DFT results

- TaNbO₅ in Pm, biaxially strained by +2% in the (010) plane: CHGNet 0.3.0 (machine-learned potential) (remark: doubtful) elastic strain energy 14.43 meV atom⁻¹, mean in-plane stress σ∥ (positive = tensile) 6.012 GPa